Simulation summary

formula	symmetry	theory	hyperbolic spectral bandwidth Δ(ħω) [eV]	average imaginary part of the interband relative permittivity (800–2500 nm)
Ni$_6$CuAl$_5$	Immm	DFT-r2SCAN	0.00	11
Ti5NiPd4	P4/mmm	DFT-r2SCAN	0.00	40
YPd$_2$GeSi	P4/nmm	DFT-r2SCAN	0.00	30
NiRhSn2	Pmc21	DFT-r2SCAN	0.00	34
Mg$_6$ZnBi	Amm2	DFT-r2SCAN	0.00	78
In$_2$Ga$_4$Sn$_3$	C2/m	DFT-r2SCAN	0.00	83
YAu$_2$ZnAl	I$\bar{4}$m2	DFT-r2SCAN	0.00	27
CaRh$_2$In$_3$	Cmcm	DFT-r2SCAN	0.00	32
Ca$_4$SnSb	P4/mmm	DFT-r2SCAN	0.00	1.3
Sr2Mg4Ge3Si	P-4m2	DFT-r2SCAN	1.22	8.1
LaY$_6$In	P4/mmm	DFT-r2SCAN	0.00	42
Sc$_6$Pt$_2$Ga	Immm	DFT-r2SCAN	0.00	38
YNiP	P$\bar{6}$m2	DFT-r2SCAN	0.00	14
CuAgIn4	I4/mcm	DFT-r2SCAN	0.00	56
SrIr$_3$Cu$_2$	P6/mmm	DFT-r2SCAN	0.00	55
Fe$_7$Ir	P4/mmm	DFT-r2SCAN	0.00	37
BaPdAu	P$\bar{6}$m2	DFT-r2SCAN	0.06	7.5
Sc$_4$RhZn$_3$	P4/mmm	DFT-r2SCAN	0.00	14
Ag$_6$InSb	P$\bar{6}$m2	DFT-r2SCAN	0.00	50
SrCu$_6$Si$_4$	P$\bar{6}$m2	DFT-r2SCAN	0.00	49
TiFe$_4$Si$_2$	P4$_2$/mnm	DFT-r2SCAN	0.00	42
ScMgAg2	P4/mmm	DFT-r2SCAN	0.00	26
Cr$_2$Ni$_9$Al	P4/mmm	DFT-r2SCAN	0.00	55
Mg$_6$AgSn$_5$	Cmmm	DFT-r2SCAN	0.00	73
La$_6$Ge$_2$PTe$_3$	C2/m	r2SCAN+rVV10	0.00	5.5
Hf$_6$Rh$_5$Ir	Immm	DFT-r2SCAN	0.00	29
NiIr2Zn3	Cmmm	DFT-r2SCAN	0.00	22
Tb$_2$Al	Pnma	DFT-r2SCAN	0.00	36
La$_3$CuAg$_2$	P4/mmm	DFT-r2SCAN	0.00	23
MgAg$_4$Zn$_4$	I4/mmm	DFT-r2SCAN	0.00	23
NiGe	P63/mmc	DFT-r2SCAN	0.20	20
Tb2Au2In	P4/mbm	DFT-r2SCAN	0.00	39